Simulation summary

Crystal; Method; Remark; Reaction energy (each species adsorbed separately) [eV]
MoF6* + SiI3* → MoF5* + SiFI3* on the Mo/Si-terminated tetragonal MoSi2(110) surface; r2SCAN+rVV10//rev-vdW-DF2; this method puts whole depositions too far uphill; -1.88